First-principles data

polar orthorhombic Hf₀.₅Zr₀.₅O₂ (space group 29) with cation-site Be at 3.12% and compensating O vacancies on 1.56% of the O sublattice, εxx = εyy = -2% referred to the polar phase's (111) plane, this phase's own lowest-energy orientation, one SQS realization, Zr₁₆Hf₁₅BeO₆₃ by r²SCAN (remark: not checked against measurements) → shortest edge length of the pseudo-cubic unit cell 5.013 Å, bpc (apc ≤ bpc ≤ cpc) 5.055 Å, longest pseudocubic lattice parameter 5.224 Å
monoclinic HfO2 (P21/c), Sc on Hf's site next to interstitial H, charge +1, spin 1/2, about C1 symmetry, nucleus: O with 1 H at 1.84 Å, 2 Hf at 2.05 to 2.18 Å and 1 Sc at 2.11 Å, 2.69 Å from the atom with the most spin by HSE → spin-up minus spin-down p occupation in the atom's PAW sphere 0.064 electrons
rhodium aluminide (RhAl) (Pm3̄m), vacancy-mediated migration of iridium, substituting for Rh, as a complex with a vacant Rh site by optB86b-vdW on r2SCAN geometries (remark: not checked against measurements) → solute–vacancy binding energy (positive = attractive) 0.09 eV
trinickel silicide (Ni₃Si) (Pm3̄m), Li solute, rich limits from the elemental reference phases or the onset of spontaneous vacancy formation, neglecting secondary compound phases by PBEsol on r2SCAN geometries (remark: the same calculation in r2SCAN missed its lab check; this route is in doubt) → Ni-rich equilibrium activation enthalpy of diffusion via V_Ni, with its most stable site as the zero of energy 2.88 eV, activation energy for Ni-vacancy-mediated diffusion at equilibrium under Si-rich conditions, referenced to the most stable site 1.99 eV
Zn₂SiO₄ in the amorphous state, reaction Si-O + HCl → Si-Cl + H-O of one molecule with one Si-O bond, avg. over 3 typical bond sites by PBE0-D3(BJ) on r2SCAN+rVV10 geometries (remark: the same calculation in r2SCAN+rVV10 missed its lab check on reaction energies; a learned potential made the glass; the search is unsure in glasses with a metal; many such bonds gave no path; at some sites the attacked bond doesn't fully break; at some sites it includes a lasting rearrangement of the glass) → ΔrE relative to the infinitely separated molecule and glass, negative if exoergic 1.56 eV
amorphous Ru₅₀Zr₅₀ with one added B atom, atom relaxed after insertion at the largest voids, unweighted mean over sites by RPBE on r2SCAN geometries (remark: the same calculation in r2SCAN missed its lab check; a learned potential made the glass; single hops understate the barrier to diffusion) → min Em (single hop) 0.68 eV
near-interface N_O in an a-HfO₂/a-InGaZn₄O₇ stack, z = 0.5 Å into amorphous InGaZn₄O₇, with z = 0 at interface 1 by TASK (remark: one site in one model; a metastable level in HSE06; the glass itself may hold the carrier; the defect moves or rebonds away from this site; the same calculation in HSE06 missed its lab check) → (+4/+3) charge transition level above the a-InGaZn₄O₇ VBM 0.46 eV
ordered Hf₀.₅Zr₀.₅O₂ (Pc), tungsten-for-hafnium substitution neighboring an yttrium-for-zirconium substitution (W_Hf–Y_Zr), polar orthorhombic phase, Hf and Zr in alternate (001) planes, charge -1, spin 1, about C1 symmetry, nucleus: Zr with 7 O at 2.04 to 2.25 Å, 3.44 Å from the atom with the most spin by DD-PBE0 on HSE06 geometries (remark: not checked against measurements) → ⁹¹Zr quadrupole coupling constant CQ 17.0 MHz
a single Si adatom on bare InAs(110) by HSE06+D3(BJ)//r2SCAN+rVV10 (remark: not checked against measurements; the adatom is metastable, as it's lower once it enters or rearranges the surface) → Ead, free-atom reference (negative for exothermic adsorption) -2.977 eV
clean MgO(100) surface, one impact of a neutral 25 eV Ar atom, along the surface normal, aimed 0.1 Å off the outermost atom (O), line of flight 0.09 Å from O at the top and 0.10 Å from Mg 2.1 Å down from the top, substrate at 0 K by r2SCAN molecular dynamics (remark: not checked against measurements; one trajectory, not a mean) → Ar reflection angle (from the surface normal) 13 °, angular deflection of the scattered argon from its initial direction 167 °
Mg and Mo co-doped wurtzite GaN (6.25% and 2.08% of cation sites, respectively), 0 GPa, one Ga₄₄Mg₃MoN₄₈ quasirandom supercell, lowest of the unconstrained ferroelectric switching paths found, 48 formula units by HSE06 on r2SCAN+rVV10 geometries → calculated VBM–CBM gap (at the transition state) 2.1 eV
amorphous gallium zinc oxide with an atomic Ga:Zn ratio of 1:1, O atom (bonded to 2 Ga and 2 Zn; 3.21 Å from the defect) at an O vacancy (charge 0; the missing O was bonded to 2 Ga and 1 Zn; nearest metals Ga at 1.6 Å, Zn at 1.7 Å, Ga at 2.8 Å, Zn at 3.0 Å and Ga at 3.2 Å) by LAK on r2SCAN geometries (remark: such values missed their lab check; a learned potential made the glass) → ¹⁷O quadrupole coupling constant (C_Q) 3.76 MHz
gas-phase ion-pair formation e⁻ + NbCl5(NCMe) → NbCl5⁻ + MeCN⁺ + e⁻, NCMe: acetonitrile by r2SCAN-D4//ωB97X-D3(BJ) (remark: not checked against measurements) → 0 K thermochemical threshold energy 9.46 eV
dinickel silicide (Ni₂Si) (Pnma), iron-for-silicon substitution (Fe_Si) by r²SCAN (remark: not checked against measurements) → Fe impurity formation energy, referenced to bulk Fe and bulk Si 1.58 eV
diamond-cubic germanium, substitutional gallium neighboring substitutional nitrogen (Ga_Ge–N_Ge), at the measured lattice, charge 0, C3v symmetry, local vibrational mode: the highest of 2, 2-fold degenerate by r²SCAN → harmonic wavenumber 414 1/cm, harmonic wavenumber for a supercell of 64 lattice sites with single-k-point sampling 414 1/cm, harmonic vibrational frequency with the defect's ¹⁴N replaced by ¹⁵N 401 1/cm
Zn₂SnO₄ (P₄₁₂₂) doped to 1.5×10²¹ cm⁻³ with Mo on the Zn sublattice (6.25% of sites), ordered array of neutral impurities, 6 nearest-neighbor O, pure host's r2SCAN lattice, spin-orbit coupling neglected by TASK on r2SCAN geometries (remark: not checked against measurements) → calculated center of gravity of the majority-spin in-gap impurity band relative to the valence-band maximum 1.94 eV, calculated lower edge of the majority-spin in-gap impurity band relative to the VBM 1.75 eV, calculated upper limit of the majority-spin band of impurity gap states above the valence-band maximum (VBM) 2.08 eV, in-gap impurity band filling (majority spin) 100 %, weight of the majority-spin in-gap impurity states on the Mo site 78 %, total projected weight on Mo's neighbors of the in-gap impurity states in the majority spin channel 13 %
amorphous indium zinc oxide with an atomic In:Zn ratio of 1:2, O atom (neighbours Zn at 2.01 Å (which has 4 O), Zn at 2.01 Å (5 O), In at 2.14 Å (6 O), In at 2.22 Å (6 O); 3.49 Å from the defect) at an O vacancy holding one H (charge +1; as H on metal; the missing O was bonded to 2 In and 2 Zn; nearest metals Zn at 1.9 Å, In at 2.1 Å, In at 2.2 Å, Zn at 2.7 Å and Zn at 3.4 Å) by HSE06 on r2SCAN geometries (remark: such values missed their lab check; a learned potential made the glass; includes a lasting rearrangement of the glass) → ¹⁷O quadrupole coupling constant (C_Q) 1.91 MHz, electric field gradient asymmetry parameter 0.30
carbon (C) (Fd3̄m), substitutional beryllium neighboring a hydrogen interstitial defect (Be_C–Hᵢ), charge 0, Cs symmetry, local vibrational mode: the highest of 3, an asymmetric C-H-Be stretch by PBEsol at r2SCAN's lattice (remark: may depend on the cell's size and k-points) → harmonic wavenumber 2628 1/cm
amorphous gallium zinc oxide with an atomic Ga:Zn ratio of 5:1, Ga atom (neighbours O at 1.84, 1.84 and 1.87 Å; nearest metal Ga at 2.69 Å; 3.18 Å from the defect) with the most spin in its sphere at an O vacancy holding one H (charge 0; as H on metal; the missing O was bonded to 3 Ga; nearest metals Ga at 1.5 Å, Ga at 2.9 Å, Ga at 3.1 Å, Ga at 3.2 Å and Ga at 3.3 Å) by LAK on r2SCAN geometries (remark: a learned potential made the glass; this form is never the stable one in HSE06) → local s spin magnetization inside the PAW sphere 0.085 electrons, on-site p spin magnetisation within the PAW radius 0.102 electrons, on-site d spin population (PAW sphere) 0.018 electrons
amorphous indium gallium oxide with an atomic In:Ga ratio of 2:1, O atom (bonded to 3 In and 1 Ga at 1.87 to 2.31 Å), sample 3, generated by quenching, no defect introduced by HSE06 on r2SCAN geometries (remark: such values missed their lab check; a learned potential made the glass; the sign means little, as η is near 1) → ¹⁷O quadrupole coupling constant (C_Q) 2.93 MHz
amorphous In-Ga-Zn oxide (In:Ga:Zn = 1:3:2), O atom (bonded to 1 In, 1 Ga and 1 Zn; 2.94 Å from the defect) at an O vacancy (charge 0; the missing O was bonded to 2 In and 1 Ga; nearest metals In at 1.3 Å, In at 1.8 Å, Ga at 2.9 Å, Zn at 3.3 Å and Zn at 3.5 Å) by LAK on r2SCAN geometries (remark: such values missed their lab check; a learned potential made the glass) → ¹⁷O quadrupole coupling constant (C_Q) 4.27 MHz
alpha-cristobalite SiO₂ (101) surface carrying 4.9 × 10¹⁴ single silanols/cm², band of the C-H stretch of CH bonded to two O (one mode per cell) at the reacting site after the step O-Ru(C5H5)* + HCOOH → O-Ru(O2CH)* + CpH (earlier: RuCp2 binds at O-H and loses Cp as CpH), 1.6 nm² per periodic cell by r2SCAN+rVV10 (remark: not checked against measurements; the product may have lower forms) → per-cell infrared absorption intensity for light polarized normal to the surface 7.1 km/mol
amorphous In-Ga-Zn-O (In:Ga:Zn = 5:1:3), In atom (bonded to 6 O; 3.81 Å from the defect) at an O vacancy holding one H (charge -1; as H on metal; the missing O was bonded to 2 In, 1 Ga and 1 Zn; nearest metals Ga at 1.8 Å, In at 2.1 Å, In at 2.2 Å, Zn at 2.2 Å and In at 3.5 Å) by HSE06 on r2SCAN geometries (remark: such values missed their lab check, which had only other elements; a learned potential made the glass; it may ionize in a larger cell; metals trap two of the electrons, and in HSE06 such forms are almost never as stable as charge +1) → C_Q(¹¹⁵In) -180 MHz
InGaZnO₄ in the amorphous state, O atom (bonded to 1 In and 3 Zn; 3.85 Å from the defect) at an O vacancy with one H 3.4 Å away (charge -1; as H on metal; the missing O was bonded to 3 In and 1 Ga; the metals nearest to the vacant site are Ga at 1.5 Å, Zn at 1.9 Å, Ga at 2.2 Å, Zn at 3.2 Å and Ga at 3.3 Å) by r²SCAN (remark: such values missed their lab check; a learned potential made the glass; metals trap two of the electrons, and in HSE06 such forms are almost never as stable as charge +1) → ¹⁷O quadrupole coupling constant (C_Q) 1.39 MHz, electric field gradient asymmetry parameter 0.65
anatase cell of 16 TiO₂ units in which tungsten replaces 1 of the titanium atoms and nitrogen replaces 2 of the oxygen atoms, most favorable arrangement found, cell and ions relaxed, space group Pm, axes referred to ideal anatase, a ≤ b by PBEsol on r2SCAN+rVV10 geometries (remark: not checked against measurements) → average BEC of Ti along a 6.59 e, site-averaged b-axis Born effective charge of titanium 6.52 e, mean Z*cc(Ti) 5.73 e, average BEC of W along a 6.38 e, site-averaged b-axis Born effective charge of tungsten 7.04 e, mean Z*cc(W) 6.11 e
α-Al2O3 (R-3c), Ga on Al's site next to interstitial O, charge -1, spin 1/2, about C1 symmetry, nucleus: Ga with 6 O at 1.90 to 2.15 Å, part of the defect, 4.08 Å from the atom with the most spin by r2SCAN on HSE06 geometries (remark: this charge is never the stable one) → e²qQ/h for ⁶⁹Ga 23.8 MHz, atomic spin population (Voronoi partitioning) 0.004 electrons
zircon-type hafnium(IV) silicate, yttrium-for-hafnium substitution neighboring a hydrogen interstitial defect (Y_Hf–Hᵢ), charge -1, spin 1/2, about C1 symmetry, nucleus: H with 2 Si at 1.87 to 1.97 Å, 4 O at 1.90 to 2.11 Å and 1 Y at 2.71 Å, part of the defect and with the most spin by r2SCAN on HSE06 geometries (remark: this charge is never the stable one) → ¹H isotropic hyperfine coupling constant 1243 MHz, ¹H anisotropic hyperfine constant b (A∥ = a + 2b) -4.52 MHz, atomic spin population (Voronoi partitioning) 0.583 electrons
bilayer of GaSe-type GaInS2 (S-Ga-In-S from the bottom) on GaSe in AbbA BccB stacking, stacking sequence read from the bottom up, capital letters denote anions, lattice-matched by strain by DFT-LDA (remark: not checked against measurements) → calculated VBM–CBM gap 1.4 eV
amorphous indium gallium oxide with an atomic In:Ga ratio of 1:2, O atom (neighbours Ga at 1.84 Å (which has 4 O), Ga at 1.89 Å (5 O), Ga at 1.95 Å (4 O); 3.61 Å from the defect) at an O vacancy with one H 3.6 Å away (charge -1; as H on metal; the missing O was bonded to 1 In and 2 Ga; the metals nearest to the vacant site are In at 1.5 Å, Ga at 1.7 Å, In at 2.5 Å, Ga at 3.0 Å and Ga at 3.3 Å) by r2SCAN ΔSCF (remark: not checked against measurements; a learned potential made the glass; metals trap two of the electrons, and in HSE06 such forms are almost never as stable as charge +1; without the cell's charged background, about 0.2 eV higher per unit of positive charge) → core-electron binding energy shift ΔCEBE of O 1s from the O mean in the defect-free film -0.17 eV
two-dimensional MoS₂ monolayer, one impact of a neutral 25 eV Ar atom, θ = 0°, impact point 0.1 Å from the topmost atom, S, trajectory 0.10 Å from top-level S and 1.73 Å from Mo lying 1.6 Å beneath the top, T = 0 K, at the instant of maximum force on the projectile by r2SCAN molecular dynamics (remark: one trajectory, not a mean) → total force on the impinging particle 28.8 eV/Å, projectile–S nearest-neighbor distance 1.59 Å, instantaneous penetration depth of the projectile from the topmost host atom (negative above it) -1.29 Å, projectile's kinetic energy 6.95 eV
F-covered Si₀.₅Ge₀.₅(100) surface (2×1, 1 F on each dimer atom), etch step (*Si)GeF3 + *Ge-F → *Si + *Ge + GeF4(g) (GeF4 leaving, with a neighbour's F; once the site has reacted with 2 F2), at the Ge that starts bonded to F at 1.70, F at 1.76, F at 1.76, F at 2.27 and Si at 2.37 Å, whose 2.37 Å bond breaks, 1.22 nm² cell by HSE06-D3(BJ)//r2SCAN+rVV10 with a ωB97M-V cluster correction (remark: r2SCAN+rVV10 missed its lab check on barriers; a higher saddle may lie on the way; may include the relief of strain in an etched pit; one random arrangement of the alloy; the saddle covers only a later part of the step; the saddle covers only part of the step) → reverse activation energy relative to the adsorbed products 0.55 eV
single Cl atom inserted into amorphous Ti₃₇Al₂₇C₃₆, in one cell, at the most stable site, with nearby atoms Al 2.30, Ti 2.41, Ti 2.57, Ti 2.71 Å away by r²SCAN (remark: a most stable site has a host atom moved to another place, and a lower one may have been missed; a learned potential made the glass) → ω_min of the three Cl vibrational modes in the frozen-host approximation 181 1/cm, median of the three chlorine vibration frequencies in the frozen-host approximation 256 1/cm, highest of the three normal-mode frequencies of chlorine in a rigid host 298 1/cm